Formula  Case  Theory  Remark  Fixed-geometry -1 → -2 level above the valence-band edge of 4H-SiC [eV]  E(q = -2, geometry of q = -1) − E(q = -2, relaxed geometry) [eV]  Fixed-geometry -2 → -1 level above the valence-band edge of 4H-SiC [eV]  E(q = -1, geometry of q = -2) − E(q = -1, relaxed geometry) [eV]  ΔQ = (Σ mi ΔR_i²)^½ between charge states -1 and -2 [amu^½ Å]
V_Si near the nitrided SiO2/4H-SiC interface on the polar faces  3.8 Å into the 4H-SiC from interface 2, the C face, (000-1), of 4H-SiC against nitrided SiO2, at a site bonded to 4 C  HSE  one site in one model; this method missed its lab check  2.79  0.37  2.05  0.37  1.0